Sn on Ga's site with added H near the interface of amorphous SiO2 on β-Ga2O3(-201), 2.6 Å into β-Ga2O3 from interface 1 by r²SCAN (remark: one site in one model; not checked against measurements) -> binding energy (positive if bound) relative to a free H atom (Fermi level at the VBM of β-Ga2O3) 4.24 eV, binding energy (positive if bound) relative to a free H atom (Fermi level at mid-gap of β-Ga2O3) 2.73 eV
gas-phase protonolysis TS for SiBr4 + CH3CH2OH → SiBr3OCH2CH3 + HBr, on the singlet potential energy surface by ωB97X-D3(BJ) -> H-Br distance (forming bond) 1.86 Å, H–Br Mayer bond order (forming bond) 0.38
reaction Cu(C2H4)* → Cu* + C2H4* on Al/Cu-terminated η2-CuAl(001) (axes b < c < a) by RPBE//rev-vdW-DF2 (remark: this method puts whole depositions too far uphill) -> energy of reaction with all species adsorbed separately -0.20 eV
free-standing ZrO2 slab (parent phase: monoclinic P21/c, orientation: (001), cation layers: 6), 2×1 surface cell, unpassivated surfaces, 1 Ta_Zr and 1 N_O co-doping per 54 Å² supercell, dopants in the first (outermost) cation layer by r²SCAN+rVV10 (remark: not checked against measurements) -> distance between the closest pair of Ta and N atoms 2.00 Å, average bond vector change in regions remote from the dopants 0.00 Å
W_1 on Au(111) by RPBE (remark: the same calculation in r2SCAN+rVV10 missed its lab check on barriers; the adatom is metastable, as it's lower once it enters or rearranges the surface) -> exchange diffusion barrier with a surface atom 0.062 eV
wurtzite AlN co-doped with Mg (6.25% of cation sites) and Mo (2.08% of cation sites), σ = 0, Al44Mg3MoN48 SQS (one configuration), lowest path found for P reversal of 48 f.u., no constraint on the path by r²SCAN+rVV10 (remark: not checked against measurements) -> ferroelectric switching barrier 76.8 meV per formula unit
hydroxyl-terminated α-Al2O3(0001), 15.3 bridging OH per nm², reaction O-H* + Sb(NMe2)3 → O-Sb(NMe2)2* + HNMe2 (first ligand exchange), cell cross-section 1.37 nm² parallel to the surface by r²SCAN+rVV10 (remark: not checked against measurements; includes a rearrangement after desorption) -> desorption energy of the gaseous product -0.39 eV
second TS of hydrolytic Si–O bond scission by H2O in aqueous SiF3-OSiH3 (a molecular model of SiO2), no further explicit waters, etchant at 1 mol/L, associative path; at this point: H transfer by ωB97M-V/SMD//B3LYP-D4 -> Wiberg bond order between the central Si and the leaving O 0.46, IAO charge on the central Si atom 2.07 e, leaving O atom charge (IAO) -0.95 e
an adatom of I on free-standing monolayer 2H-MoSe2 by rev-vdW-DF2 (remark: not checked against measurements) -> binding energy of the free neutral atom to the sheet (positive if bound) 0.76 eV
combined attack of H3PO4 and H3O⁺ on a Si(OSiH3)3-OSiH3 cluster representing SiO2 with Si–O bond rupture in aqueous medium, 3 additional explicit water molecules, 1 M preassociated etchant, alternative associative pathway, not the lowest path found by PBE0-D3(BJ)/SMD//B3LYP-D4 (remark: this method missed its lab check) -> effective activation Gibbs energy at 25 °C (maximum rise above the lowest preceding minimum, reactants included) 83.1 kJ/mol
a-InGaO (In:Ga = 2:1), O atom (bonded to 3 In and 1 Ga; 2.35 Å from the defect) at an O vacancy (charge +2; the missing O was bonded to 2 In and 2 Ga; nearest metals In at 2.1 Å, Ga at 2.2 Å, In at 2.2 Å, Ga at 2.5 Å and Ga at 3.7 Å) by HSE06 on r²SCAN geometries (remark: such values missed their lab check; a learned potential made the glass) -> nuclear quadrupole coupling constant C_Q of ¹⁷O 3.94 MHz
HfO2(001) (monoclinic, hydroxylated, bridging OH at 7.6 nm⁻²), surface Hf atom (bonded to 6 O, and to F of the adsorbate; 1.2 Å below the adsorbate-free surface's top heavy atom) beside intact adsorbed SiF4, θ = 0.95 nm⁻² by HSE06 ΔSCF on r²SCAN+rVV10 geometries (remark: its lab check passed, but had no case like this; its calibration, in a metal, may not carry over; less sure for a transition metal in a compound) -> Hf 4f7/2 BE (vs. E_vac of the adsorbate-free surface, one-point calibration to experiment) 21.78 eV
a free-standing (-111) film of 6 cation layers cut from monoclinic (P21/c) HfO2, 2×1 cell, bare, doped with 2 La for Hf and 1 O vacancy per 87 Å² cell, dopants in the middle layers by r²SCAN+rVV10 (remark: not checked against measurements) -> mean doping-induced bond-vector change in cation layer 1 from the surface, averaged over both faces 0.01 Å, mean doping-induced bond-vector change in cation layer 2 from the surface, averaged over both faces 0.06 Å, mean doping-induced bond-vector change in cation layer 3 from the surface, averaged over both faces 0.21 Å
O vacancy plus N close to the interface between monoclinic-phase HfO2(001) and amorphous SiO2, 2.5 Å from interface 1 in m-HfO2 by HSE (remark: one site in one model) -> net spin polarization N↑ − N↓ in charge state +3 0.00 μ_B, shortest bond length of the N atom, to O, charge state +3 1.413 Å, IAO partial charge on N (charge state +3) -0.15 e
titanium disilicide (space group Fddd), palladium atoms randomly occupying titanium lattice sites, concentration 36% on the titanium sublattice, 11.9 per 100 sites overall, frozen ions, orientationally averaged by LDA + Kubo-Greenwood on PBEsol geometries -> residual resistivity ρ0 204 μΩ·cm, specific residual resistivity of the defects ρ0/c 17 μΩ cm per % of sites
the reaction RhCp(CO)2* → Rh(cyclo[CCHCHCHCH])(CO)2* + H* on Rh(211) precovered with 7.3 CO per nm², 1.78 nm² cell by harmonic transition-state theory on optB88-vdW//rev-vdW-DF2 (remark: the same calculation in rev-vdW-DF2 missed its lab check on clean surfaces' barriers; the barrier may be too high, as the path starts above the reactants' lowest state; may be too fast, as any rise to the separated fragments isn't counted) -> lg(k_fwd/s⁻¹) at 200 °C 2.8, lg(k_fwd/s⁻¹) at 300 °C 4.7, lg(k_fwd/s⁻¹) at 400 °C 6.1, log10 of the reactive sticking coefficient at 300 °C, neglecting site blocking by the layer 0.0
monoclinic gallia, P incorporated on the O sublattice, 3-fold Ga-coordinated O site, mean distance 1.91 Å, total magnetic moment 0 μB for q = +1 and 1 μB for q = 0, metastable configuration for q = +1 by HSE (remark: a lower electronic state was found; one charge is never the lowest (negative U); from an extrapolated curve; such values missed their lab check) -> reorganisation energy λ for q = 0, starting at the q = +1 equilibrium geometry 2.23 eV
GeS2 in non-crystalline form, reaction Ge-S + H2 → Ge-H + H-S of one molecule with one Ge-S bond, encounter complex at a reactive Ge–S bond of 2.14 Å, one chosen for a low product, attacked Ge bound to 3 S, leaving S bound to 2 Ge, angle 104° to the bond by r²SCAN+rVV10 (remark: a learned potential made the glass) -> net charge on the attacked Ge by Bader partitioning 1.31 e, Bader charge q(S) of the leaving atom -0.64 e, net atomic charge of the molecule's attacking H from Bader analysis -0.01 e, Bader effective charge of the H atom that undergoes transfer 0.00 e
a-InZnO (In:Zn = 2:1), O atom (bonded to 2 In and 2 Zn; 3.15 Å from the defect) at interstitial H (charge -1; as H on metal; nearest metals Zn at 1.7 Å, In at 2.0 Å, Zn at 2.5 Å, In at 3.1 Å and In at 3.3 Å) by LAK on r²SCAN geometries (remark: such values missed their lab check; a learned potential made the glass; usually not the lowest form at this charge; includes a lasting rearrangement of the glass) -> nuclear quadrupole coupling constant C_Q of ¹⁷O 2.35 MHz
gas-phase dissociation SbH2(OSiMe3)⁺ (in loosely held pieces) → SbH(OSiMe3) + H⁺ by ωB97M-V//ωB97X-D3(BJ) (remark: not checked against measurements) -> E_diss at 0 K 7.85 eV
SiH3Br on a ScSi(010) surface terminated by both Sc and Si atoms (indexed with c < a < b) by rev-vdW-DF2 (remark: this method missed its lab check on binding energies; some starts fell apart, so it may be short-lived) -> Gibbs adsorption energy within the harmonic approximation at 200 °C and 10 Pa -0.56 eV, Gibbs adsorption energy within the harmonic approximation at 300 °C and 10 Pa -0.31 eV, Gibbs adsorption energy within the harmonic approximation at 400 °C and 10 Pa -0.07 eV
a single W adatom on Cu(111) with Bi in a quarter of its top layer by r²SCAN+rVV10 (remark: this method missed its lab check on metal adatoms; functionals disagree on its spin; the added element's arrangement is assumed; one such structure, met by chance) -> adsorption energy of the atom from vacuum, after it has incorporated into or reconstructed the surface -5.332 eV
C2/CoAl(110) adsorption system (Al/Co-terminated, 6.6 AlCl/nm² preadsorbed), 0.91 nm² of surface per periodic cell by rev-vdW-DF2 (remark: this method missed its lab check on clean surfaces) -> reaction energy of formation from gaseous CH4 and gaseous H2 3.62 eV
Si2H6 adsorbed on Si-terminated Mo3Si(110) precovered with 7.4 Br per nm², 1.35 nm² cell by optB88-vdW//rev-vdW-DF2 (remark: the same calculation in rev-vdW-DF2 missed its lab check on clean surfaces) -> energy of adsorption (negative = exothermic) -0.41 eV